{"formula": "SnGeO3", "sg": "No. 14", "case": "2D sheet, 1 layer", "xc": "DFT-r2SCAN", "CBM depth below vacuum [eV]": 3.3}
{"formula": "Ga6Te4SeS", "sg": "No. 8", "case": "2D sheet, 1 layer", "xc": "HSE12", "remark": "doubtful", "CBM depth below vacuum [eV]": 3.3}
{"formula": "WMoS2Te2", "sg": "P2/m", "case": "sheet, 2 layers", "xc": "HSE06+D3", "CBM depth below vacuum [eV]": 4.7}
{"formula": "Li3YAs2", "case": "(10-10) film, about 11 Å thick (on the ordered crystal's own axes), with Ag for the outermost Li", "xc": "DFT-HSE06", "CBM depth below vacuum [eV]": 4.5}
{"formula": "CaVAs2O8", "sg": "No. 12", "case": "(100) slab, 8.0 Å film", "xc": "DFT-HSE06", "CBM depth below vacuum [eV]": 6.0}
{"formula": "SrTlO2Br", "sg": "No. 11", "case": "(001) slab, 16.4 Å film", "xc": "DFT-PBEsol", "CBM depth below vacuum [eV]": 3.6}
{"formula": "RhSbSe4", "case": "As substituting for Se (next to 1 Rh and 2 Sb) in a sheet, 1 in 24", "xc": "HISS", "CBM depth below vacuum [eV]": 6.0}
{"formula": "lithium orthoantimonate (Li3SbO4)", "sg": "No. 13", "case": "(010) slab, 12.2 Å film", "xc": "DFT-HSE06", "CBM depth below vacuum [eV]": 3.8}